barium ferroniobate (P4/mmm, No. 123), point defect Ca_Ba, site fraction 1/6 by DFT (PBEsol) (remark: not the ground state) -> a 3.969 angstrom, c lattice constant 8.147 angstrom, ⟨d⟩ from the doped site to its 12 NNs 2.809 angstrom, relative change in volume per atom -1.487 %
TiGeSi (F222) by DFT (PBE) -> a 4.934 angstrom, b 8.470 angstrom, c lattice constant 8.698 angstrom, ρ_calc 5.430 g/cm³, mean nearest-neighbour distance 2.596 angstrom, shortest interatomic distance 2.594 angstrom
Y₃SiF₅ (P6̄2m, No. 189) by DFT (PBEsol) -> a 6.848 angstrom, c lattice constant 3.798 angstrom
trichromium silicide (Pm3̄n, No. 223), point defect As_Si, site fraction 1/8 by DFT (PBEsol) -> a 4.472 angstrom, ⟨d⟩ from the doped site to its 12 NNs 2.519 angstrom, relative change in volume per atom 0.458 %
Al₅Ni₄Co (P4/m, No. 83) by DFT (PBE) -> a 6.467 angstrom, c lattice constant 2.873 angstrom, ρ_calc 5.922 g/cm³, mean nearest-neighbour distance 2.490 angstrom, shortest interatomic distance 2.484 angstrom
AlGa₃As₄ (Pm, No. 6), point defect Zn_Ga (site 2 of 3), 8.33% Zn doping by DFT (PBE) -> a 6.702 angstrom, b 4.046 angstrom, c lattice constant 7.023 angstrom, ⟨d⟩ from the doped site to its 4 NNs 2.469 angstrom, relative change in volume per atom -0.296 %
Co₃LiO₆ (C2/m, No. 12) by DFT (PBEsol) -> a 4.817 angstrom, b 8.315 angstrom, c lattice constant 5.100 angstrom
Mo2SeTe3 (P3m1), Br substituting for Te (site 1 of 3), 1 in 12 by rev-vdW-DF2 -> a 3.465 angstrom, c lattice constant 13.73 angstrom, ⟨d⟩ from the doped site to its 3 NNs 2.656 angstrom, relative change in volume per atom -1.044 %